Calculated properties

Formula	Case	Method	Remark	Smallest bond length d(Cu–Cu) [Å]	Longest Cu–Cu bond length [Å]	Shortest Cu(surface)–C(adsorbate) bond length [Å]	Largest Cu(surface)–C(adsorbate) bond distance [Å]
adsorbate-free Cu (111) facet	surface Cu atom (bonded to 9 Cu, and to 2 C of the adsorbate; 0.1 Å above the adsorbate-free surface's top heavy atom; one of 2 alike) beside reacted LaCp3 (split into C10H10La (on Cu) and C5H5 (on Cu)), adsorption density 1.14 nm⁻²	r2SCAN+rVV10	other products may be lower	2.50	2.62	2.30	2.38